DFT results

[PET-OMat-S (machine-learned potential)] CsRbMg3SiAs4 (space group P2): compression modulus = 20 GPa
[GGA-PBEsol] cubic In₂Lu₆O (space group Fm3̄m): compression modulus = 73 GPa
[GGA-PBEsol] ZrVC2 (space group P63/mmc): compression modulus = 259 GPa
[GGA-PBEsol] monoclinic CuInMg₂Se₄ (space group Cm): compression modulus = 53 GPa
[GGA-PBEsol] ScBa2TaO6 (space group Amm2): compression modulus = 143 GPa
[PET-MAD-S 1.6 (machine-learned potential)] rhombohedral Bi₄Ga₂In₅P₃ (space group R3m): compression modulus = 44 GPa
[PET-OMat-S (machine-learned potential)] HfZr2VN4 (space group I4/mmm) (remark: not the ground state): compression modulus = 243 GPa
[optB88-vdW] rhombohedral InS₂Y (space group R3̄m): compression modulus = 47 GPa
[GGA-PBEsol] YSeF (space group P4/nmm): compression modulus = 102 GPa
[HSE] hexagonal AlAu₂Mg (space group P6₃/mmc): compression modulus = 107 GPa
[GGA-PBEsol] orthorhombic Al₃As₂P (space group Imm2): compression modulus = 77 GPa
[GGA-PBEsol] HfTiC (space group Fmmm): compression modulus = 190 GPa
[PET-OMat-S (machine-learned potential)] Nb4SiCN2 (space group Pmm2): compression modulus = 230 GPa
[PET-MAD-S 1.6 (machine-learned potential)] orthorhombic GaHfW (space group Imma): compression modulus = 150 GPa
[PET-MAD-S 1.6 (machine-learned potential)] rhombohedral BeCd₄S₂Te₃ (space group R3m): compression modulus = 47 GPa
[r²SCAN] BaAs2Bi (space group C2/m): compression modulus = 32 GPa
[GGA-PBEsol] cubic AuBaCaP (space group F4̄3m): compression modulus = 50 GPa
[GGA-PBEsol] monoclinic CuSe₂Y (space group P2/m): compression modulus = 62 GPa
[GGA-PBEsol] monoclinic BaCaF₈Sn (space group Cm): compression modulus = 53 GPa
[GGA-PBEsol] tetragonal Cd₂RuTa₃ (space group P4/mmm): compression modulus = 164 GPa
[GGA-PBEsol] monoclinic Cu₃GaIn₂O₆ (space group C2/m): compression modulus = 145 GPa
[PET-OMAD-S (machine-learned potential)] Be2SnGeSb2As2 (space group C2): compression modulus = 58 GPa
[PET-OMat-S (machine-learned potential)] monoclinic N₃Nb₂V₄ (space group C2): compression modulus = 247 GPa
[GGA-PBEsol] V2Ru (space group P4/mmm): compression modulus = 254 GPa
[PET-OMAD-S (machine-learned potential)] orthorhombic CSi₅Sn₂ (space group Cmm2): compression modulus = 87 GPa
[GGA-PBEsol] tetragonal MnRu₂Ta (space group P4/mmm): compression modulus = 254 GPa
[GGA-PBEsol] rhombohedral Cd₂HgSe₅Zn₂ (space group R3m): compression modulus = 55 GPa
[MACE-MPA-0 (machine-learned potential)] tetragonal BaCa₂LaNi (space group P4/mmm): compression modulus = 23 GPa
[GGA-PBEsol] cubic AuGaSn (space group F4̄3m): compression modulus = 81 GPa
[GGA-PBEsol] rhombohedral CaPt₃SrZn (space group R3m): compression modulus = 119 GPa
[HSE] orthorhombic BiGa₄PSb₂ (space group Pmm2): compression modulus = 56 GPa
[HISS] cubic Cu₄InZr (space group F4̄3m): compression modulus = 127 GPa